Relaxed structures from a DFT study of interstitial Li at the Si core of the basal 90° Shockley partial in SiC (P63mc)

They can include metastable forms and reference structures, such as a clean host or a free molecule. Learned potentials proposed many of the starting structures, and made any amorphous part.

The defect in the dipole's cell (C448LiSi448, charge +2, net moment 1 μB), relaxed in r2SCAN:
897
Lattice="19.5527 -20.1928 -1.5565 17.7566 20.1928 1.5522 0 0 12.3107" pbc="T T T"
Si 8.974 -2.385 -0.185
C 8.889 -5.502 -0.063
C 17.58 -17.965 -0.01
Si 19.375 -17.34 -0.006
C 19.455 -15.449 -0.009
Si 15.943 -14.79 -0.007
Si 21.246 -14.824 -0.01
C 15.97 -12.904 -0.009
C 21.283 -12.921 -0.013
Si 14.208 -12.268 -0.01
Si 19.513 -12.288 -0.011
Si 24.853 -12.314 -0.02
C 14.204 -10.399 -0.012
C 19.52 -10.396 -0.012
C 24.865 -10.4 -0.015
Si 12.429 -9.785 -0.013
Si 17.742 -9.765 -0.011
Si 23.083 -9.76 -0.013
Si 28.434 -9.769 -0.017
C 12.411 -7.914 -0.019
C 17.719 -7.873 -0.011
C 23.075 -7.847 -0.011
C 28.443 -7.835 -0.011
Si 8.882 -7.349 -0.035
Si 14.17 -7.28 -0.012
Si 19.487 -7.243 -0.011
Si 24.857 -7.209 -0.012
Si 30.238 -7.219 -0.018
C 14.129 -5.405 -0.01
C 19.434 -5.352 -0.01
C 24.83 -5.29 -0.009
C 30.265 -5.298 -0.022
Si 10.643 -4.885 -0.019
Si 5.409 -4.811 -0.021
Si 15.872 -4.748 -0.008
Si 21.195 -4.712 -0.014
Si 32.089 -4.7 -0.011
Si 26.62 -4.638 0.02
C 10.652 -3.055 -0.01
C 5.49 -2.925 -0.018
C 15.772 -2.857 -0.002
C 21.08 -2.814 -0.02
C 32.17 -2.788 -0.014
Si 13.986 -2.253 0.002
Si 3.791 -2.238 0.012
Si 19.257 -2.199 -0.011
Si 24.644 -2.127 0.001
Si 30.394 -2.13 -0.029
C 13.784 -0.366 0.026
C 19.057 -0.313 -0.008
C 36.008 -0.304 -0.002
C 26.579 -2.69 0.074
C 4.054 -0.345 0.073
Si 5.934 0.243 0.124
Si 11.989 0.229 0.07
Si 27.182 0.547 0.388
Si 9.405 0.204 1.201
C 8.071 -3.026 1.362
Si 25.023 0.573 1.362
C 8.967 2.095 1.413
C 20.232 -17.98 1.536
C 22.119 -15.466 1.53
C 16.808 -15.431 1.53
Si 23.921 -14.852 1.522
Si 18.589 -14.806 1.529
C 13.328 -12.876 1.53
C 18.623 -12.912 1.528
C 23.953 -12.94 1.521
Si 16.859 -12.278 1.528
Si 22.179 -12.297 1.525
C 11.549 -10.407 1.527
C 16.859 -10.397 1.527
C 22.19 -10.395 1.526
C 27.54 -10.41 1.521
Si 9.772 -9.802 1.524
Si 15.084 -9.773 1.527
Si 20.407 -9.765 1.528
Si 25.76 -9.761 1.524
C 9.764 -7.94 1.511
C 15.062 -7.892 1.525
C 20.389 -7.864 1.528
C 25.762 -7.833 1.527
Si 11.529 -7.321 1.526
Si 16.822 -7.256 1.528
Si 22.163 -7.234 1.527
Si 27.55 -7.2 1.532
C 6.256 -5.454 1.516
C 11.508 -5.462 1.529
C 16.771 -5.371 1.53
C 22.114 -5.336 1.527
C 27.559 -5.269 1.542
Si 8.029 -4.875 1.457
Si 13.24 -4.785 1.529
Si 18.523 -4.728 1.529
Si 23.883 -4.696 1.522
Si 29.396 -4.68 1.532
C 2.888 -2.87 1.542
C 13.167 -2.895 1.54
C 18.411 -2.834 1.53
C 23.759 -2.795 1.514
C 29.484 -2.775 1.532
Si 6.372 -2.357 1.526
Si 11.395 -2.31 1.525
Si 16.605 -2.216 1.539
Si 21.918 -2.18 1.521
Si 33.126 -2.18 1.532
C 21.701 -0.295 1.518
C 33.365 -0.284 1.511
Si 19.888 0.33 1.533
Si 35.173 0.338 1.53
C 14.382 2.178 1.548
C 19.726 2.22 1.538
C 24.909 2.402 1.548
Si 5.183 2.796 1.545
Si 10.752 2.756 1.514
Si 16.151 2.822 1.543
Si 21.463 2.87 1.535
C 5.248 4.697 1.536
C 10.688 4.659 1.53
C 16.068 4.712 1.541
C 21.397 4.75 1.542
C 31.922 4.781 1.548
Si 7.057 5.306 1.508
Si 12.469 5.314 1.538
Si 17.835 5.356 1.54
Si 23.142 5.413 1.549
C 7.077 7.229 1.526
C 12.444 7.226 1.54
C 17.798 7.251 1.542
C 23.118 7.286 1.546
C 28.426 7.327 1.544
Si 10.655 7.85 1.537
Si 16.012 7.869 1.542
Si 21.339 7.892 1.543
Si 26.65 7.924 1.549
C 10.658 9.77 1.541
C 16.007 9.764 1.543
C 21.329 9.767 1.542
C 26.643 9.78 1.539
Si 14.23 10.399 1.543
Si 19.557 10.398 1.543
Si 24.866 10.388 1.54
C 14.252 12.308 1.546
C 19.572 12.288 1.544
C 24.865 12.253 1.535
Si 16.042 12.927 1.546
Si 21.347 12.9 1.542
C 16.096 14.823 1.549
C 21.389 14.782 1.543
Si 27.713 -2.161 1.559
C 11.155 -0.42 1.591
C 1.343 -0.317 1.554
C 16.392 -0.331 1.555
Si 3.154 0.303 1.569
Si 14.568 0.285 1.581
Si 29.936 0.4 1.552
C 3.353 2.194 1.552
C 30.086 2.289 1.569
Si 31.867 2.901 1.554
Si 26.664 3.009 1.608
C 26.665 4.853 1.576
Si 28.427 5.471 1.552
Si 17.895 15.449 1.55
C 18.005 17.346 1.557
Si 16.26 17.992 1.555
C 6.744 -0.522 1.759
C 28.152 -0.245 1.77
C 8.276 -0.526 2.471
Li 26.37 -0.714 2.819
Si 8.807 -2.356 2.905
Si 8.882 -7.336 3.046
C 8.878 -5.478 3.02
Si 10.617 -4.829 3.049
Si 24.595 -2.186 3.046
C 30.831 -0.251 3.03
C 24.409 -0.249 2.992
Si 22.534 0.363 3.044
Si 7.942 2.718 2.971
C 7.954 4.641 3.026
C 17.577 -17.964 3.071
Si 19.372 -17.339 3.073
C 19.453 -15.447 3.069
Si 15.957 -14.774 3.07
Si 21.243 -14.822 3.067
C 15.978 -12.894 3.069
C 21.282 -12.921 3.065
Si 14.212 -12.27 3.07
Si 19.512 -12.288 3.067
Si 24.855 -12.316 3.058
C 14.207 -10.401 3.068
C 19.519 -10.396 3.067
C 24.866 -10.4 3.063
Si 12.432 -9.79 3.065
Si 17.741 -9.766 3.067
Si 23.083 -9.761 3.065
Si 28.433 -9.768 3.063
C 12.417 -7.924 3.06
C 17.718 -7.874 3.067
C 23.075 -7.847 3.066
C 28.443 -7.833 3.072
Si 14.172 -7.281 3.063
Si 19.486 -7.245 3.067
Si 24.856 -7.21 3.066
Si 30.238 -7.218 3.075
C 14.132 -5.405 3.063
C 19.432 -5.354 3.068
C 24.828 -5.288 3.065
C 30.266 -5.295 3.085
Si 5.41 -4.816 3.065
Si 15.871 -4.746 3.069
Si 21.193 -4.715 3.066
Si 32.095 -4.705 3.076
Si 26.619 -4.64 3.07
C 5.495 -2.939 3.073
C 10.574 -2.935 3.055
C 15.77 -2.853 3.076
C 21.077 -2.818 3.065
C 32.188 -2.806 3.083
C 26.574 -2.693 3.067
Si 3.786 -2.247 3.082
Si 13.977 -2.247 3.084
Si 19.255 -2.201 3.07
Si 30.429 -2.118 3.079
C 13.699 -0.365 3.138
C 3.971 -0.349 3.112
C 19.049 -0.316 3.067
C 36.002 -0.303 3.081
Si 5.766 0.241 3.147
Si 0.508 0.322 3.097
Si 17.243 0.312 3.082
Si 32.58 0.364 3.061
C 6.068 2.131 3.068
C 11.662 2.12 3.085
C 17.071 2.204 3.079
C 22.354 2.246 3.077
C 32.716 2.256 3.083
Si 2.49 2.831 3.094
Si 13.452 2.782 3.088
Si 18.821 2.846 3.076
Si 24.06 2.944 3.099
Si 34.494 2.875 3.081
Si 29.298 3.03 3.101
C 13.377 4.681 3.079
C 18.741 4.73 3.078
C 24.029 4.806 3.099
C 29.307 4.867 3.087
Si 9.759 5.277 3.064
Si 15.156 5.335 3.081
Si 20.497 5.377 3.08
Si 25.779 5.457 3.108
Si 31.079 5.45 3.086
C 9.758 7.207 3.074
C 15.122 7.238 3.081
C 20.463 7.263 3.081
C 25.769 7.317 3.091
Si 7.978 7.858 3.068
Si 13.333 7.858 3.081
Si 18.681 7.88 3.081
Si 23.991 7.911 3.085
Si 29.312 7.928 3.084
C 13.333 9.766 3.082
C 18.672 9.766 3.081
C 23.983 9.773 3.08
Si 11.555 10.412 3.081
Si 16.899 10.398 3.082
Si 22.21 10.394 3.081
C 11.57 12.339 3.084
C 16.919 12.297 3.084
C 22.216 12.272 3.08
Si 13.37 12.944 3.084
Si 18.701 12.918 3.084
Si 23.99 12.872 3.074
C 13.414 14.849 3.086
C 18.754 14.808 3.087
Si 20.54 15.428 3.085
Si 15.227 15.463 3.089
C 15.331 17.364 3.092
Si 18.914 17.979 3.097
Si 11.819 0.22 3.186
C 27.544 2.407 3.156
Si 27.979 0.65 3.511
Si 8.339 0.214 4.293
C 8.057 -3.006 4.496
Si 30.034 0.556 4.501
C 8.796 2.082 4.503
C 20.229 -17.978 4.611
Si 22.039 -17.359 4.613
C 22.118 -15.464 4.605
C 16.806 -15.433 4.61
Si 23.92 -14.851 4.597
Si 18.588 -14.807 4.609
C 13.323 -12.886 4.609
C 18.623 -12.912 4.607
C 23.953 -12.939 4.597
Si 16.859 -12.278 4.609
Si 22.178 -12.297 4.603
C 11.549 -10.407 4.604
C 16.859 -10.396 4.608
C 22.19 -10.395 4.604
C 27.538 -10.411 4.598
Si 9.773 -9.803 4.599
Si 15.084 -9.771 4.606
Si 20.408 -9.764 4.605
Si 25.76 -9.76 4.602
C 9.765 -7.942 4.584
C 15.061 -7.889 4.605
C 20.39 -7.862 4.606
C 25.76 -7.831 4.605
Si 11.527 -7.319 4.59
Si 16.822 -7.256 4.606
Si 22.165 -7.231 4.606
Si 27.544 -7.189 4.61
C 6.257 -5.461 4.597
C 11.507 -5.456 4.582
C 16.77 -5.371 4.608
C 22.12 -5.331 4.606
C 27.534 -5.243 4.62
Si 8.02 -4.866 4.556
Si 13.246 -4.796 4.603
Si 18.522 -4.728 4.608
Si 23.893 -4.69 4.609
Si 29.344 -4.621 4.608
C 2.89 -2.865 4.623
C 13.181 -2.917 4.612
C 18.41 -2.834 4.61
C 23.788 -2.781 4.61
C 29.343 -2.634 4.607
Si 11.414 -2.363 4.625
Si 6.377 -2.298 4.609
Si 16.607 -2.217 4.615
Si 21.926 -2.178 4.604
Si 33.137 -2.179 4.614
C 1.356 -0.317 4.646
C 16.407 -0.331 4.621
C 21.694 -0.296 4.576
C 33.365 -0.283 4.616
Si 14.593 0.287 4.638
Si 19.884 0.33 4.599
Si 35.167 0.339 4.623
Si 25.092 0.416 4.615
C 3.367 2.189 4.637
C 14.398 2.18 4.622
C 19.719 2.22 4.614
C 24.958 2.295 4.627
C 30.159 2.405 4.629
Si 10.683 2.684 4.598
Si 5.203 2.781 4.629
Si 16.159 2.825 4.619
Si 21.455 2.87 4.615
Si 31.911 2.951 4.624
C 10.655 4.619 4.609
C 5.255 4.687 4.616
C 16.072 4.714 4.618
C 21.393 4.751 4.619
C 31.946 4.816 4.623
Si 7.064 5.292 4.588
Si 12.452 5.294 4.615
Si 17.838 5.358 4.618
Si 23.135 5.425 4.626
Si 28.427 5.462 4.635
C 7.08 7.221 4.603
C 12.436 7.215 4.617
C 17.8 7.252 4.619
C 23.114 7.294 4.624
C 28.426 7.322 4.625
Si 10.653 7.85 4.614
Si 16.013 7.87 4.619
Si 21.337 7.895 4.621
Si 26.65 7.924 4.627
C 10.658 9.771 4.618
C 16.008 9.765 4.62
C 21.327 9.769 4.62
C 26.643 9.779 4.616
Si 14.231 10.401 4.62
Si 19.556 10.398 4.621
Si 24.867 10.39 4.617
C 14.252 12.31 4.623
C 19.571 12.287 4.623
C 24.867 12.257 4.612
Si 16.043 12.928 4.624
Si 21.346 12.9 4.62
C 16.097 14.824 4.627
C 21.388 14.78 4.622
Si 17.895 15.45 4.627
C 18.005 17.349 4.634
Si 16.258 17.993 4.633
Si 27.413 -2.092 4.685
C 6.593 -0.402 4.689
Si 3.181 0.298 4.67
Si 26.667 2.996 4.677
C 26.661 4.845 4.651
C 11.024 -0.534 4.835
C 26.904 -0.223 4.764
C 9.482 -0.554 5.512
Si 8.974 -2.385 5.97
C 17.576 -17.964 6.149
C 19.454 -15.449 6.148
Si 15.942 -14.791 6.147
Si 21.245 -14.824 6.146
C 15.969 -12.904 6.146
C 21.283 -12.921 6.143
Si 14.207 -12.27 6.146
Si 19.513 -12.288 6.145
Si 24.853 -12.314 6.135
C 14.204 -10.4 6.144
C 19.52 -10.396 6.145
C 24.865 -10.4 6.14
Si 12.429 -9.786 6.143
Si 17.742 -9.765 6.145
Si 23.083 -9.76 6.143
Si 28.433 -9.768 6.138
C 12.411 -7.915 6.137
C 17.719 -7.873 6.145
C 23.075 -7.847 6.144
C 28.442 -7.833 6.144
Si 8.882 -7.35 6.121
Si 14.17 -7.28 6.143
Si 19.487 -7.243 6.145
Si 24.856 -7.208 6.146
Si 30.236 -7.215 6.137
C 8.889 -5.502 6.092
C 14.129 -5.405 6.146
C 19.434 -5.352 6.146
C 30.261 -5.292 6.134
Si 10.643 -4.885 6.136
Si 5.409 -4.811 6.135
Si 15.872 -4.748 6.148
Si 21.195 -4.712 6.145
Si 32.086 -4.697 6.144
C 10.652 -3.055 6.146
C 5.49 -2.925 6.137
C 21.08 -2.813 6.144
C 32.165 -2.787 6.141
Si 19.257 -2.199 6.149
Si 30.386 -2.117 6.132
C 19.057 -0.313 6.15
C 24.233 -0.265 6.1
C 30.657 -0.221 6.094
Si 22.48 0.354 6.127
Si 32.513 0.375 6.133
C 11.689 2.121 6.141
C 22.346 2.246 6.148
Si 7.953 2.722 6.09
C 7.958 4.645 6.125
Si 9.759 5.28 6.144
Si 7.978 7.858 6.146
Si 19.374 -17.34 6.151
C 24.828 -5.289 6.15
Si 26.616 -4.632 6.182
C 15.773 -2.857 6.154
C 26.563 -2.684 6.238
Si 13.986 -2.253 6.157
Si 3.791 -2.238 6.167
Si 24.637 -2.124 6.166
C 13.784 -0.366 6.181
C 4.054 -0.345 6.229
C 36.003 -0.304 6.16
Si 11.989 0.229 6.225
Si 0.5 0.324 6.174
Si 17.237 0.312 6.164
C 6.099 2.14 6.184
C 17.068 2.204 6.161
C 32.704 2.258 6.162
C 27.519 2.357 6.219
Si 13.464 2.794 6.152
Si 18.821 2.843 6.157
Si 24.057 2.946 6.153
Si 34.49 2.873 6.163
Si 29.275 2.961 6.176
C 13.382 4.688 6.154
C 18.741 4.729 6.158
C 24.027 4.807 6.158
C 29.294 4.825 6.171
Si 15.159 5.338 6.155
Si 20.497 5.376 6.159
Si 31.068 5.434 6.162
Si 25.778 5.456 6.181
C 9.759 7.209 6.151
C 15.124 7.24 6.157
C 20.463 7.263 6.16
C 25.769 7.315 6.168
Si 13.334 7.857 6.155
Si 18.681 7.879 6.159
Si 23.991 7.911 6.163
Si 29.312 7.928 6.162
C 13.334 9.764 6.157
C 18.672 9.765 6.16
C 23.983 9.773 6.157
Si 11.557 10.408 6.158
Si 16.898 10.398 6.16
Si 22.21 10.394 6.158
C 11.576 12.329 6.163
C 16.919 12.298 6.163
C 22.217 12.271 6.158
Si 13.372 12.942 6.164
Si 18.701 12.919 6.162
Si 23.991 12.869 6.153
C 13.42 14.845 6.169
C 18.754 14.809 6.165
Si 20.541 15.431 6.164
Si 15.23 15.462 6.168
C 15.337 17.363 6.172
Si 18.915 17.98 6.177
Si 5.933 0.243 6.279
Si 27.164 0.547 6.505
Si 9.405 0.204 7.356
C 8.072 -3.026 7.518
Si 8.029 -4.875 7.612
Si 25.071 0.541 7.554
C 8.967 2.095 7.568
C 20.23 -17.98 7.692
C 22.119 -15.466 7.686
C 16.803 -15.432 7.686
Si 23.921 -14.852 7.677
Si 18.586 -14.806 7.685
C 13.324 -12.884 7.685
C 18.622 -12.912 7.684
C 23.953 -12.94 7.676
Si 16.857 -12.28 7.684
Si 22.179 -12.297 7.681
C 11.549 -10.409 7.683
C 16.859 -10.398 7.683
C 22.19 -10.395 7.682
C 27.54 -10.41 7.676
Si 9.772 -9.802 7.679
Si 15.084 -9.774 7.683
Si 20.408 -9.764 7.683
Si 25.76 -9.761 7.679
C 9.764 -7.941 7.667
C 15.062 -7.893 7.681
C 20.391 -7.862 7.684
C 25.762 -7.834 7.683
Si 11.529 -7.322 7.681
Si 16.822 -7.256 7.684
Si 22.165 -7.23 7.683
Si 27.548 -7.198 7.687
C 6.256 -5.455 7.671
C 11.508 -5.462 7.684
C 16.771 -5.371 7.686
C 22.118 -5.332 7.684
C 27.556 -5.27 7.697
Si 13.24 -4.785 7.684
Si 18.523 -4.728 7.685
Si 23.889 -4.683 7.687
Si 29.385 -4.668 7.686
C 2.888 -2.87 7.698
C 13.167 -2.895 7.695
C 18.41 -2.834 7.687
C 23.778 -2.782 7.688
C 29.452 -2.763 7.688
Si 6.373 -2.357 7.682
Si 11.394 -2.31 7.68
Si 16.605 -2.216 7.695
Si 21.933 -2.178 7.685
Si 33.117 -2.181 7.687
C 11.155 -0.42 7.747
C 1.343 -0.317 7.71
C 16.392 -0.331 7.711
C 21.697 -0.294 7.682
C 33.339 -0.283 7.676
Si 3.154 0.303 7.725
Si 14.567 0.285 7.736
Si 19.888 0.33 7.693
Si 35.162 0.34 7.692
Si 29.927 0.405 7.669
C 3.353 2.194 7.708
C 14.382 2.178 7.704
C 19.725 2.221 7.694
C 30.085 2.289 7.714
C 24.913 2.388 7.701
Si 5.183 2.796 7.7
Si 10.752 2.756 7.67
Si 16.151 2.822 7.699
Si 21.463 2.87 7.692
Si 31.864 2.902 7.7
Si 26.657 3.007 7.742
C 5.248 4.697 7.691
C 10.688 4.659 7.685
C 16.068 4.712 7.696
C 21.396 4.751 7.698
C 31.92 4.781 7.701
C 26.665 4.851 7.728
Si 7.057 5.306 7.663
Si 12.469 5.314 7.693
Si 17.835 5.357 7.696
Si 23.142 5.412 7.705
Si 28.427 5.466 7.705
C 7.077 7.229 7.681
C 12.444 7.226 7.695
C 17.798 7.251 7.697
C 23.118 7.286 7.702
C 28.426 7.324 7.7
Si 10.655 7.85 7.692
Si 16.012 7.869 7.697
Si 21.339 7.891 7.699
Si 26.65 7.923 7.705
C 10.658 9.771 7.696
C 16.007 9.764 7.699
C 21.329 9.767 7.697
C 26.644 9.779 7.694
Si 14.23 10.399 7.699
Si 19.557 10.397 7.698
Si 24.866 10.388 7.695
C 14.252 12.308 7.702
C 19.572 12.288 7.7
C 24.866 12.253 7.69
Si 16.042 12.927 7.702
Si 21.347 12.9 7.698
C 16.096 14.824 7.706
C 21.389 14.782 7.699
Si 17.894 15.449 7.706
C 18.004 17.347 7.713
Si 16.258 17.992 7.712
Si 27.661 -2.109 7.753
C 6.745 -0.522 7.914
C 28.16 -0.243 7.857
C 8.277 -0.526 8.627
Si 8.808 -2.356 9.061
Si 7.942 2.718 9.127
C 17.571 -17.964 9.226
Si 19.37 -17.34 9.228
C 19.451 -15.448 9.224
Si 15.95 -14.781 9.226
Si 21.243 -14.823 9.223
C 15.974 -12.899 9.224
C 21.281 -12.921 9.22
Si 14.208 -12.273 9.225
Si 19.511 -12.288 9.222
Si 24.855 -12.316 9.213
C 14.206 -10.404 9.223
C 19.519 -10.396 9.222
C 24.866 -10.401 9.218
Si 12.432 -9.791 9.22
Si 17.741 -9.766 9.223
Si 23.084 -9.76 9.22
Si 28.433 -9.768 9.218
C 12.417 -7.925 9.215
C 17.719 -7.874 9.223
C 23.076 -7.846 9.221
C 28.442 -7.834 9.226
Si 8.882 -7.336 9.201
Si 14.172 -7.281 9.218
Si 19.487 -7.244 9.223
Si 24.857 -7.207 9.221
Si 30.236 -7.216 9.229
C 8.878 -5.478 9.175
C 14.132 -5.406 9.219
C 19.434 -5.353 9.224
C 24.833 -5.291 9.221
C 30.263 -5.293 9.237
Si 5.41 -4.816 9.22
Si 10.617 -4.829 9.204
Si 15.871 -4.746 9.225
Si 21.195 -4.712 9.222
Si 32.089 -4.704 9.23
Si 26.622 -4.633 9.226
C 5.496 -2.939 9.229
C 10.574 -2.935 9.211
C 15.768 -2.853 9.231
C 21.08 -2.818 9.222
C 32.176 -2.799 9.237
C 26.579 -2.689 9.227
Si 3.786 -2.247 9.237
Si 13.976 -2.247 9.239
Si 19.257 -2.2 9.226
Si 24.685 -2.127 9.195
Si 30.403 -2.138 9.231
C 19.046 -0.316 9.224
C 30.761 -0.252 9.195
C 35.997 -0.303 9.237
C 24.427 -0.238 9.15
Si 17.242 0.312 9.238
Si 22.549 0.364 9.2
Si 32.559 0.376 9.226
C 6.068 2.131 9.223
C 11.662 2.12 9.241
C 17.07 2.204 9.235
C 22.357 2.248 9.232
C 32.701 2.258 9.241
Si 13.452 2.782 9.243
Si 18.821 2.846 9.231
Si 24.066 2.94 9.25
Si 34.489 2.876 9.238
Si 29.279 3.002 9.242
C 7.954 4.641 9.181
C 13.377 4.681 9.235
C 18.741 4.731 9.234
C 29.297 4.845 9.242
Si 9.759 5.277 9.219
Si 15.156 5.335 9.236
Si 20.496 5.377 9.236
Si 31.07 5.44 9.239
C 9.758 7.207 9.229
C 15.122 7.238 9.236
C 20.463 7.263 9.237
C 25.77 7.313 9.247
Si 7.978 7.859 9.224
Si 13.333 7.858 9.236
Si 18.681 7.88 9.236
Si 23.992 7.91 9.24
Si 29.311 7.925 9.239
C 13.332 9.766 9.238
C 18.672 9.766 9.237
C 23.983 9.772 9.235
Si 11.554 10.413 9.235
Si 16.899 10.398 9.238
Si 22.21 10.394 9.236
C 11.569 12.341 9.239
C 16.919 12.297 9.24
C 22.217 12.272 9.236
Si 13.369 12.946 9.239
Si 18.701 12.918 9.24
Si 23.99 12.871 9.229
C 18.754 14.808 9.243
C 13.412 14.851 9.242
Si 20.541 15.428 9.241
Si 15.225 15.464 9.244
C 15.325 17.367 9.247
C 13.699 -0.365 9.294
C 3.972 -0.349 9.267
Si 5.767 0.241 9.302
Si 11.819 0.22 9.342
Si 0.507 0.322 9.253
C 27.522 2.377 9.297
Si 2.49 2.831 9.25
C 24.031 4.804 9.254
Si 25.78 5.452 9.262
Si 18.913 17.979 9.252
Si 27.808 0.579 9.512
Si 8.339 0.214 10.448
C 9.765 -7.943 10.739
Si 11.527 -7.319 10.745
C 11.507 -5.457 10.737
Si 8.02 -4.866 10.711
C 8.057 -3.006 10.651
C 23.813 -2.768 10.749
C 21.694 -0.295 10.726
Si 25.127 0.407 10.735
Si 30.033 0.544 10.692
C 8.796 2.082 10.658
Si 7.064 5.292 10.743
C 20.23 -17.978 10.765
Si 22.04 -17.359 10.767
C 22.118 -15.464 10.76
C 16.803 -15.434 10.764
Si 23.92 -14.851 10.752
Si 18.586 -14.808 10.764
C 13.322 -12.889 10.765
C 18.622 -12.913 10.762
C 23.953 -12.939 10.752
Si 16.857 -12.279 10.763
Si 22.179 -12.297 10.758
C 11.549 -10.408 10.759
C 16.859 -10.398 10.762
C 22.19 -10.395 10.759
C 27.539 -10.412 10.754
Si 9.773 -9.803 10.754
Si 15.084 -9.772 10.76
Si 20.408 -9.763 10.76
Si 25.76 -9.761 10.757
C 15.061 -7.89 10.759
C 20.392 -7.861 10.761
C 25.761 -7.833 10.76
Si 16.822 -7.256 10.761
Si 22.168 -7.228 10.76
Si 27.544 -7.192 10.765
C 6.257 -5.461 10.753
C 16.77 -5.371 10.763
C 22.125 -5.326 10.76
C 27.536 -5.251 10.775
Si 13.246 -4.796 10.758
Si 18.522 -4.728 10.762
Si 23.901 -4.677 10.756
Si 29.343 -4.627 10.764
C 2.891 -2.865 10.778
C 13.181 -2.917 10.767
C 18.409 -2.834 10.764
C 29.343 -2.646 10.765
Si 11.413 -2.363 10.781
Si 6.377 -2.298 10.764
Si 16.606 -2.217 10.769
Si 21.943 -2.177 10.752
Si 33.132 -2.181 10.767
Si 27.409 -2.087 10.813
C 6.593 -0.402 10.844
C 1.359 -0.317 10.799
C 16.405 -0.331 10.776
C 33.349 -0.283 10.769
Si 3.182 0.298 10.824
Si 14.592 0.287 10.794
Si 19.885 0.329 10.752
Si 35.164 0.339 10.777
C 3.367 2.188 10.792
C 14.398 2.18 10.777
C 19.721 2.22 10.768
C 24.962 2.291 10.783
C 30.118 2.376 10.787
Si 10.683 2.684 10.753
Si 5.204 2.781 10.784
Si 16.159 2.825 10.774
Si 21.457 2.871 10.767
Si 31.894 2.94 10.782
Si 26.667 2.984 10.837
C 10.655 4.619 10.765
C 5.256 4.687 10.771
C 16.072 4.714 10.773
C 21.394 4.752 10.774
C 26.665 4.834 10.805
C 31.932 4.804 10.779
Si 12.452 5.294 10.77
Si 17.838 5.358 10.773
Si 23.136 5.425 10.779
Si 28.426 5.454 10.79
C 7.08 7.221 10.759
C 12.436 7.215 10.772
C 17.8 7.252 10.775
C 23.114 7.294 10.778
C 28.426 7.316 10.78
Si 10.653 7.85 10.769
Si 16.013 7.87 10.774
Si 21.337 7.895 10.776
Si 26.651 7.921 10.782
C 10.658 9.771 10.773
C 16.007 9.765 10.776
C 21.327 9.769 10.775
C 26.644 9.777 10.772
Si 14.231 10.401 10.775
Si 19.556 10.398 10.776
Si 24.868 10.389 10.772
C 14.252 12.31 10.778
C 19.571 12.287 10.778
C 24.867 12.257 10.767
Si 16.042 12.928 10.779
Si 21.347 12.899 10.776
C 16.096 14.825 10.781
C 21.389 14.78 10.777
Si 17.894 15.45 10.782
C 18.003 17.35 10.789
Si 16.256 17.993 10.788
C 26.965 -0.227 10.943
C 11.024 -0.534 10.99
C 9.482 -0.554 11.668
C 24.246 -0.263 12.23
Si 7.953 2.722 12.246
C 30.638 -0.229 12.263
Si 0.503 0.323 12.325
Si 17.237 0.312 12.318
Si 22.482 0.356 12.266
Si 32.521 0.376 12.298
C 6.099 2.14 12.34
C 11.689 2.121 12.296
C 17.068 2.204 12.315
C 22.349 2.247 12.302
C 32.695 2.257 12.317
Si 13.464 2.794 12.307
Si 18.821 2.843 12.31
Si 34.488 2.873 12.319
Si 24.058 2.953 12.302
C 7.958 4.645 12.28
C 13.382 4.688 12.31
C 18.741 4.729 12.313
C 24.028 4.81 12.311
C 29.292 4.82 12.329
Si 9.759 5.28 12.299
Si 15.159 5.338 12.31
Si 20.497 5.376 12.314
Si 31.064 5.431 12.322
Si 25.781 5.452 12.337
C 9.759 7.209 12.306
C 15.124 7.24 12.312
C 20.463 7.263 12.315
C 25.77 7.313 12.323
Si 7.978 7.858 12.301
Si 13.334 7.857 12.31
Si 18.681 7.88 12.314
Si 23.992 7.91 12.317
Si 29.311 7.927 12.317
C 13.334 9.764 12.312
C 18.672 9.766 12.315
C 23.983 9.772 12.312
Si 11.557 10.408 12.312
Si 16.898 10.398 12.315
Si 22.21 10.393 12.314
C 11.575 12.328 12.316
C 16.919 12.298 12.317
C 22.217 12.271 12.313
Si 13.371 12.942 12.318
Si 18.701 12.919 12.317
Si 23.991 12.869 12.308
C 13.418 14.847 12.321
C 18.754 14.809 12.32
Si 20.541 15.431 12.319
Si 15.229 15.463 12.322
C 15.334 17.364 12.326
Si 18.915 17.979 12.332
C 27.511 2.355 12.393
Si 29.264 2.957 12.351
